Simulation summary

Task: estimate the GFN1-xTB (tight binding) result for NbW3S5Se3 [Pm].
Answer: theoretical E_g 0.0 eV

Q: What does PBE give for CaLaAl2O6 [Fm-3m]?
A: The E_f is -2.9 eV/atom.